Simulation summary

At the r2SCAN+rVV10 with HSE06 band edges level, a WS2/GaSe van der Waals heterostructure (remark: this method failed a lab check: barrier for holes) shows a valence band offset (GaSe relative to WS2) of -0.504 eV.